Simulation summary

When the indium impurity atom on the (0001) facet of Ru [P6₃/mmc, no. 194] (unreconstructed, with the B step (close-packed, with a triangular microfacet), on the vicinal (01-19) surface with terraces 10.5 Å wide on average, between A and B steps in turn, one In per 8.1 Å of step, with In attached to the step as an adatom) is calculated with PBEsol (remark: converged only to about 0.04 eV), the work function change relative to the clean surface is -0.05 eV.
We ran PBEsol on the solute Ru on the (110) surface of Mo [Im-3m] (unreconstructed, with the step along [1-11], on the vicinal (5 4 -1) surface with terraces 11.5 Å wide, one Ru per 8.1 Å of step, with Ru in place of a step-edge Mo atom) (remark: converged only to about 0.04 eV) and found that its work function change relative to the clean surface is 0.03 eV.